Computed values

clean 2×1-reconstructed Si(001) surface, band of the bend of SiH bonded to Ge and two Si (2 modes per cell) at the reacting site after the step SiH3CH3(g) → SiH2CH3* + H* (at the two atoms of one dimer (bare Si and bare Ge)), A_cell = 2.4 nm²
functional: r2SCAN+rVV10
remark: not checked against measurements; this method's intensities are noisy on Si and Ge, and weak ones by twofold or more; the product may have lower forms
IR intensity per cell with the field normal to the surface: 0.6 km/mol

hydroxylated α-cristobalite SiO2(101) (single silanols, 4.9 OH/nm²), band of the bend of OH bonded to Si (mixed with the bend of OH bonded to Hf and Si; Si-O stretch of OH bonded to Si; the 2nd highest in wavenumber of 3 such; one mode per cell) at the reacting site after the step O-H* + Hf(OMe)4 → O-Hf(OMe)3* + MeOH, A_cell = 1.6 nm²
functional: rev-vdW-DF2
remark: not checked against measurements; the product may have lower forms
IR intensity per cell with the field normal to the surface: 0.2 km/mol